Calculated properties

At the LAK level, HfZrN2 (space group P4/mmm) shows a volume of 12.1 Å³/atom. At the r2SCAN level, Nb2FeCo3 (space group P63/mmc) shows a volume of 13.2 Å³/atom. At the PET-OMAD-S (machine-learned potential) level, RbKBrI (space group P4/mmm) (+1.2% biaxial strain in the (001) plane) shows a volume of 42.8 Å³/atom. According to r2SCAN+D4, Cd2SeTe (space group R3m) (+3% (0001) biaxial strain) has a volume of 32.8 Å³/atom. According to PET-MAD-S 1.6 (machine-learned potential), TaReSi (space group Ima2) (+0.5% biaxial strain in the (100) plane) has a volume of 14.9 Å³/atom. According to r2SCAN, Al4SbP3 (space group P-43m) has a volume of 22.6 Å³/atom. At the GFN1-xTB (tight binding) level, wurtzite SiGe shows a volume of 23.2 Å³/atom. At the revTPSS level, Pd2GeSi (space group P4/mmm) (at 8 GPa) shows a volume of 13.9 Å³/atom. At the AM05 level, HfWS5 (space group I4mm) shows a volume of 33.8 Å³/atom. At the PET-OMat-S (machine-learned potential) level, Fe2GeS4 (space group Fd-3m) (+1.6% (001) biaxial strain) shows a volume of 16.9 Å³/atom. At the PBEsol level, Ni2PtCuAl2 (space group P-4m2) (5 GPa) shows a volume of 14.5 Å³/atom. At the PBEsol level, L12 Ag3Au shows a volume of 16.7 Å³/atom.